Simulation summary

According to revPBE, the (001) surface of AuIn₂Sn₂ (space group C2/m, No. 12) (film 6.4 angstroms in thickness) has a mean density of states in a window of roughly ±0.2 eV centred on EF of 0.442 states/eV per atom. At the GGA-PBEsol level, the (100) surface of TiW2 (space group Fmmm) (6.3 Å film) shows a mean density of states in a window of roughly ±0.2 eV centred on EF of 1.268 states/eV per atom. At the r2SCAN+rVV10 level, the (001) surface of PdSi (space group Pmmn) (15.0 Å film) shows a mean density of states in a window of roughly ±0.2 eV centred on EF of 0.165 states/eV per atom. According to rev-vdW-DF2, the (010) surface of Ni₂SiGe (space group Pmc2₁, No. 26) (film 11.3 angstroms in thickness) has a mean density of states in a window of roughly ±0.2 eV centred on EF of 0.484 states/eV per atom.